First-principles data

compound; space group; case; functional; remark; surface energy [J m⁻²]
BeCdO₂; I4̄2d; (110)-oriented surface, 4.9 Å thick film; r²SCAN; -; 1.1
Li2Ba2ZrS5; C2/m; (010) surface, 8.0 Å film; r2SCAN+rVV10; -; 0.7
BaHfSe₃; Cmcm; (110)-oriented surface, 10.0 Å thick film; HISS+SOC; doubtful: it includes the strain energy of another functional's geometry; 0.3
Pt4NiAu; P4/mmm; (101) surface, 10.7 Å film; WC; doubtful: it includes the strain energy of another functional's geometry; 2.2
Ru₅GeSi₄; P4/mmm; (110)-oriented surface, 8.3 Å thick film; HSE; doubtful: it includes the strain energy of another functional's geometry; 1.8
zinc blende beryllium polonide; -; (110)-oriented surface, 8.2 Å thick film; GGA-PBEsol; -; 0.4
NbRu₂Fe; P4/mmm; (110)-oriented surface, 11.0 Å thick film; LDA (VWN); doubtful: it includes the strain energy of another functional's geometry; 2.6
Ti₅Mo; P1̄; (001)-oriented surface, 13.2 Å thick film; optPBE-vdW; doubtful: it includes the strain energy of another functional's geometry; 1.9
CoNiCuAl₃; P4mm; (110)-oriented surface, 6.1 Å thick film; SOGGA; doubtful: it includes the strain energy of another functional's geometry; 2.0
CdZn4SeTe4; R3m; (11-20) surface, 8.6 Å film; HSE; -; 0.2
YNi2CuGa4; R-3m; (10-10) surface, 3.5 Å film; r²SCAN; doubtful: the cells may differ in a second way, such as a distortion that only some of them made, so their differences needn't come from the stated change; 1.5
Y₂GeAs; Cmcm; (001)-oriented surface, 7.9 Å thick film; LDA; doubtful: it includes the strain energy of another functional's geometry; 1.4
TlNi3O6; C2/m; (010) surface, 12.7 Å film; r²SCAN; -; 1.0
Y₂RhSn; P2₁/m; (100)-oriented surface, 11.6 Å thick film; GGA-PBEsol; -; 1.1
Ti₄SiC₂S; P6̄m2; (112̄0)-oriented surface, 6.2 Å thick film; r2SCAN+D3(BJ)-ATM; -; 2.6
CoCu₅Al; I4mm; (100)-oriented surface, 5.2 Å thick film; EAM (force field); doubtful: the cells may differ in a second way, such as a distortion that only some of them made, so their differences needn't come from the stated change; 1.6